W4S3Se4Te (space group Cm) by r2SCAN+D3(BJ) -> shortest Te–neighbor distance in the first coordination shell 2.698 Å, longest Te bond length in the first coordination shell 2.699 Å
VPtTe4 (space group C2/m) by PBE+D3(BJ) -> shortest Te–neighbor distance in the first coordination shell 2.691 Å, longest Te bond length in the first coordination shell 2.715 Å
BiSbTe3 (space group P21/m) by PBE+D3(BJ) -> shortest Te–neighbor distance in the first coordination shell 2.939 Å, longest Te bond length in the first coordination shell 3.226 Å
SnGeTe2 (space group Cm), -1% equibiaxial strain in (100) by DFT-LDA (remark: doubtful) -> shortest Te–neighbor distance in the first coordination shell 2.828 Å
Ge2Bi2Te5 (space group Cm) by GGA-PBE -> shortest Te–neighbor distance in the first coordination shell 2.751 Å, longest Te bond length in the first coordination shell 3.449 Å
Cd3HgTe4 (space group Cm) by GGA-PBEsol -> shortest Te–neighbor distance in the first coordination shell 2.810 Å, longest Te bond length in the first coordination shell 2.824 Å